DFT results

splitting of chemisorbed MoO2Br2 into adsorbed MoOBr2 and an oxygen adatom on Si-terminated Mo3Si(110) by rev-vdW-DF2 (remark: this method missed its lab check; it probably has a faster way to split) → reaction barrier measured from the adsorbed reactant 0.77 eV, saddle-point energy with respect to the gaseous reactant -2.61 eV
bond scission in a free W(C2H4)(CO)4 molecule to form W(C2H4)(CO)3 and CO by ωB97M-V//ωB97X-D3(BJ) (remark: not checked against measurements) → bond cleavage energy at 0 K 1.85 eV
isolated Cd atom on free-standing monolayer h-BN with a four-atom hole (one N and its 3 neighbours) passivated by one H on each of its 6 rim atoms by HSE06+rVV10 on r2SCAN+rVV10 geometries (remark: the same calculation in r2SCAN+rVV10 missed its lab check) → maximum binding energy over all sites, relative to the free atom (positive = bound) 0.21 eV, transition-state energy for penetration relative to the free atom 2.13 eV, energy at the global minimum site vs. adatom on the pristine sheet -0.05 eV, transition-state energy for passing through the sheet, relative to an adatom on the pristine sheet 2.29 eV
pristine RuAl (110) facet, surface Al atom (bonded to 6 Ru and 3 Al, and to O of the adsorbate; level with the adsorbate-free surface's top heavy atom) beside reacted HCOOH (split into CHO2 (on Al and Ru) and H (on Ru)), 1.00 nm⁻² coverage by r2SCAN ΔSCF on r2SCAN+rVV10 geometries (remark: its lab check passed, but had no case like this; its calibration, in a metal, may not carry over; other products may be lower) → Al 2p3/2 binding energy (referenced to the Fermi level, calibrated to one measured line) 72.34 eV
rhombohedral Ta6Zn7 (space group #166) by rev-vdW-DF2 (remark: not checked against measurements) → ΔHf(298 K), harmonic approximation -0.087 eV atom⁻¹
methylated silica glass (SiCOH) with three Si atoms for every two methyl groups (simulation cell Si27C18O45H54), one CO molecule, at the bottleneck in one periodic cell, closest contact 2.44 Å between C of the gas and H of the glass, opening centred 1.86 Å from the nearest atom of the undisturbed structure by rev-vdW-DF2 on r2SCAN+rVV10 geometries (remark: not checked against measurements; the glass is a bond-switching model) → permeation energy barrier ΔE_perm (top of the easiest pathway through the glass, with the free gas as zero) 0.24 eV, percolation barrier for diffusion through the glass, measured from the deepest site 0.46 eV
gas-phase dissociative electron attachment e⁻ + IrCp(cod) → Ir(cod)⁻ + Cp, cod: 1,5-cyclooctadiene by r2SCAN-D4//ωB97X-D3(BJ) (remark: not checked against measurements) → thermochemical threshold Eth(0 K) 4.21 eV
bare Mo(110), C atom (in C8H10O2Ru; bonded to O and Ru, and to 3 Mo of the surface; one of 2 alike) of the adsorbed product of the step Ru(dmbd)(CO)3 → Ru(dmbd)(CO)2* + CO* (dmbd = 2,3-dimethylbutadiene), coverage 0.89 per nm² by PBEsol ΔSCF on r2SCAN+rVV10 geometries (remark: not checked against measurements; the product may have lower forms) → chemical shift ΔEb of the C 1s photoelectron line, aligned to vacuum by adding the pre-adsorption work function and referred to C attached to O and Ru in gas-phase Ru(dmbd)(CO)3 -3.43 eV
Ru(0001) (clean surface), reaction [C6H5N]H* + Hf(NEtMe)4 → [C6H5N]Hf(NEtMe)3* + HNEtMe (Hf(NEtMe)4 = tetrakis(ethylmethylamido)hafnium) at a full inhibitor layer of aniline (bound by aniline → C6H6N* + ½ H2; 1.9 per nm²), 10 Pa gas pressure, 1.57 nm² cell by transition-state theory on rev-vdW-DF2//r2SCAN+rVV10 (remark: not checked against measurements; with estimated vibrations) → log10(r_net / s⁻¹) per site at 150 °C, competing reactions neglected -1.2, log10(r_net / s⁻¹) per site at 250 °C, competing reactions neglected -2.3, log10(r_net / s⁻¹) per site at 350 °C, competing reactions neglected -3.0
cyclo[C(O)CCCHCHCHCHCH] adsorbed on Cu(111) by rev-vdW-DF2 → minimum bond length from adsorbed-species carbon to surface copper 2.06 angstrom, internal O-C bond length of the adsorbate 1.22 angstrom, longest C–C bond in the adsorbed species 1.50 angstrom
SiH3O⁻ formation by electron attachment to gas-phase SiH3OO with loss of a neutral oxygen atom, parent molecule: silylperoxyl radical by PBE0-D3(BJ)//ωB97X-D3(BJ) (remark: not checked against measurements) → thermochemical threshold Eth(0 K) -0.39 eV
dissociation of CH3Br* into CH3* and Br* on Si-terminated hexagonal MoSi2(10-11) by RPBE//rev-vdW-DF2 (remark: not checked against measurements; the surface itself rearranges) → reaction energy relative to isolated adsorbed species, without coadsorbate interactions -1.55 eV
polar Pca2₁ HfO2 containing La on 6.25% of cation sites together with compensating O-site vacancies on 1.56% of O sites, Hf30La2O63 SQS (one configuration), (001) film, in-plane strain -1% biaxial, single domain, long axis labelled 1, polarization axis labelled 3 with its sense taken from the fluorite parent by DFT-LDA (remark: not checked against measurements) → C11 418 GPa, C22 382 GPa, C33 394 GPa, C23 142 GPa, C13 142 GPa, C12 177 GPa
self-trapped holes (a peroxide at charge +2) in amorphous In-Ga-Zn oxide (In:Ga:Zn = 1:4:1), on atoms within a few Å of an O site at the top of the valence band, originally bonded to Ga at 1.82 Å, Zn at 2.00 Å, In at 2.12 Å, Fermi level at the conduction band minimum, against the perfect film by HSE06 (relaxed in HSE06) (remark: a learned potential made the glass; not checked against measurements, and a related check on crystals missed; one site in one model) → formation energy in charge state +2 4.62 eV, formation energy in charge state +1 2.32 eV
cubic RuSi (space group #221), interstitial H diffusion, H2 pressure of 1 bar, dilute-solution approximation, neglecting tunneling and compound formation by RPBE + harmonic transition-state theory on rescaled r2SCAN geometries and vibrations (remark: not checked against measurements; rough, as the barrier is comparable to kT) → log10 P (permeability in atoms/m/s, T = 100 °C) -7.7, log10 P (permeability in atoms/m/s, T = 400 °C) 4.4, log10 P (permeability in atoms/m/s, T = 800 °C) 10.0
reaction Ir(MeCp)(chd)* → Ir(MeCp)* + chd* on Ir(111), chd: 1,3-cyclohexadiene by harmonic transition-state theory on rev-vdW-DF2 (remark: this method missed its lab check on barriers; the path may rise further; only an estimate, as no saddle converged) → log10(kf/s⁻¹) at 200 °C -0.3, log10(kf/s⁻¹) at 300 °C 2.2, log10(kf/s⁻¹) at 400 °C 3.9, log10 of the backward rate constant in site⁻¹ s⁻¹ at 300 °C and unit coverages -25.3, log10 of the reaction probability per incident gas molecule at 300 °C -5.9
bare wurtzite ZnO(10-10), ordered monolayer of the phosphonic acid C8H19O3P (R-PO(OH)2 → RPO3H* + H*, R = octyl, H* on a surface anion) by rev-vdW-DF2 (remark: not checked against measurements; a small difference, which magnifies errors; at one density or more, a proton has passed between the heads, so the equation gives their average form) → ΔE_rxn per additional molecule for a coverage change from 2.98 to 3.98 nm⁻² (exothermic if negative) -2.5 eV
bare CoSi2(111), ending in a Si-Co-Si trilayer, C atom (bonded to 3 H and N; one of 8 alike) of intact adsorbed Ti(NMe2)4, coverage 0.91 per nm² by RPBE ΔSCF on r2SCAN+rVV10 geometries (remark: not checked against measurements) → ΔEB(C 1s) vs. gas-phase Ti[N(CH3)2]4 (C bonded to 3 H and N) after adding Φ of the adsorbate-free surface to the Fermi-referenced EB -0.26 eV
the gas-phase dissociative ionization e⁻ + SiF(SH) → Si(SH) + F⁺ + 2 e⁻ by B2GP-PLYP-D3(BJ)//ωB97X-D3(BJ) (remark: not checked against measurements) → thermochemical threshold Eth(0 K) 23.44 eV
H-covered Si(100)-p(2×1) with all dimers doubly occupied (one H per dimer Si), C atom (in CO; bonded to O, and to 2 Si of the surface) of reacted CO (inserted into a surface Si-Si bond), 0.85 nm⁻² coverage by r2SCAN ΔSCF on r2SCAN+rVV10 geometries (remark: not checked against measurements; other products may be lower) → C 1s XPS shift due to initial-state effects, relative to O-bound C in CO vapor -0.55 eV
gaseous Rh(NH2)⁻, doublet, anion of: amidorhodium by ωB97X-D3(BJ) → vibrational wavenumber in the harmonic approximation (mode 1 out of 6, lowest first) 483 1/cm, vibrational wavenumber in the harmonic approximation (mode 2 out of 6, lowest first) 627 1/cm, vibrational wavenumber in the harmonic approximation (mode 3 out of 6, lowest first) 736 1/cm, vibrational wavenumber in the harmonic approximation (mode 4 out of 6, lowest first) 1546 1/cm, vibrational wavenumber in the harmonic approximation (mode 5 out of 6, lowest first) 3419 1/cm, vibrational wavenumber in the harmonic approximation (mode 6 out of 6, lowest first) 3500 1/cm
polar orthorhombic ZrO2 (space group Pca2_1) with 3.12% of the cations replaced by Gd and 3.12% by Ta, 0 GPa, one Zr30GdTaO64 quasirandom supercell, lowest of the unconstrained ferroelectric switching paths found, 32 formula units by r2SCAN+rVV10 (remark: 4f levels left out) → saddle-point volume per cation site 34.04 Å3, calculated band gap (at the transition state) 4.40 eV
β-Si3N4 (space group #176), C_i defect, charge +4, Cs symmetry, local vibrational mode: the 2nd highest of 2 by DFT (r2SCAN) → harmonic wavenumber 1385 1/cm, harmonic wavenumber ν̃ with the defect's carbon-12 atom replaced by carbon-13 1347 1/cm
boron interstitial in the subsurface region of C54-TiSi2(111) (Si-terminated), axes a < b < c, 1.5 B atoms/nm², most stable site up to 2.15 Å deep by rev-vdW-DF2 (remark: this method missed its lab check on pure metals; the clean surface is partly reconstructed) → energy change on absorbing one boron atom from BH3 gas, leaving 3/2 H2 in the gas phase (negative if energy is released) -0.60 eV, energy relative to adsorbed B 0.13 eV
the gas-phase dissociative ionization e⁻ + InCl2(PH3) → InCl(PH3) + Cl⁺ + 2 e⁻ by r2SCAN-D4//ωB97X-D3(BJ) (remark: not checked against measurements) → thermochemical threshold Eth(0 K) 15.35 eV
Ge-Ge cleavage by F⁻(aq) in SiGe modeled as the Ge(SiH3)2(OH)-GeH3 cluster, 1 M etchant, +3 explicit H2O, direct reaction, no adduct formed by ωB97M-V/C-PCM//B3LYP-D4 (remark: this method missed its lab check; the change with temperature is unreliable; ωB97M-V's barriers for Ge and SiGe are far above those from measured etch rates) → log10 of the per-bond transition state theory rate in s⁻¹ at 80 °C in 1 M etchant -6.2
AlN, Os_Al defect, charge state +1 by DFT (r2SCAN) (remark: such values missed their lab check, which had only other elements) → average change in aluminum 2p binding energy from its perfect-crystal value for 3 atoms 2.9 Å from the defect center (initial-state approximation) 0.56 eV, average change in aluminum 2p binding energy from its perfect-crystal value for 6 atoms 3.2 Å from the defect center (initial-state approximation) 0.52 eV, initial-state shift in Al 2p core-electron binding energy (ΔCEBE) from its perfect-crystal value, for a single atom 3.3 Å from the defect center 0.43 eV, initial-state shift in Al 2p core-electron binding energy (ΔCEBE) from its perfect-crystal value, for a single atom 4.7 Å from the defect center 0.72 eV
otherwise clean Si0.75Ge0.25(001) in its 2×1 reconstruction, reaction Cl* + H* → HCl(g) (recombinative desorption) at neighbouring atoms of two dimers in one row (Si-Cl and Si-H), 2.41 nm² simulation cell by rev-vdW-DF2//r2SCAN+rVV10 (remark: not checked against measurements; one random arrangement of the alloy) → net reaction energy to the desorbed, separated products 2.43 eV
gaseous PdF4, name: palladium tetrafluoride by CCSD(T)//ωB97X-D3(BJ) (remark: not checked against measurements; a ground state's spin is unsure) → first adiabatic ionization energy (cation fragmented but still loosely held together) 13.17 eV
2×1-reconstructed (100) face of germanium with one hydrogen atom chemisorbed on every dimer atom, band of the rock of CH2 bonded to C and N (mixed with the rock of CH3 bonded to C; the lower in wavenumber of 2 such; 2 modes per cell) at the reacting site after the step Ge-H* + Hf(NEtMe)4 → Ge-Hf(NEtMe)3* + HNEtMe, slab model with a cell area of 1.3 nm² by r2SCAN+rVV10 (remark: the product may have lower forms) → intensity-weighted harmonic frequency ΣI_iω_i/ΣI_i 807 1/cm, harmonic vibrational frequency upon H-to-D isotopic substitution 593 1/cm
Al(CH$_{3}$CH(CH$_{2}$)CH$_{3}$)2Cl(ads) on Al$_{3}$Ta(110) (Al termination) by r2SCAN+rVV10//rev-vdW-DF2 (remark: the same calculation in rev-vdW-DF2 missed its lab check; a pose with a barely broken bond is lower; some starts fell apart, so it may be short-lived) → Ead (negative = bound) -1.89 eV, formation energy relative to Al(s), CH4(g), HCl(g) and H2(g) 2.73 eV
alpha-quartz SiO2 (space group P3221), interstitial H next to interstitial O, charge +1, C1 symmetry, local vibrational mode: the 3rd highest of 3, mainly a stretch of O-O, in a phonon gap by PBEsol at r2SCAN's lattice (remark: its lab check passed, but had no case like this; may lie within the host's longitudinal optical band) → harmonic wavenumber 890 1/cm